* Nb4CrN5(100) [I4/m], t_film = 10.3 Å: PBEsol spin polarisation near the Fermi level 13.61 %, largest spin moment on one atom 2.364 μB
* Ra2ScPtO6 [Fm-3m], Ir substituting for Pt, 1 in 4: HSE06 (remark: doubtful) spin polarisation near the Fermi level -76.95 %, net spin moment of the cell 5 μB